Calculated properties

Formula & Space group & System & Functional & Remark & Result \\
\hline
ordered Cd0.5Hg0.5O (11-20) & R-3m & d_slab = 3.5 Å & LDA & - & ionization potential 5.86 eV \\
Nb5V & C2/m & (110) surface, 9.2 Å film & HSE06 & doubtful: it includes the strain energy of another functional's geometry & surface energy 2.47 J/m² \\
PtCoRh4Al6 intermetallic & Amm2 & - & GAM & doubtful: it includes the strain energy of another functional's geometry & energy of formation -0.91 eV per atom \\
Mg2Zn2Se3Te & Cm & (010) surface, 6.3 Å film & r2SCAN & - & calculated smallest direct gap 2.776 eV \\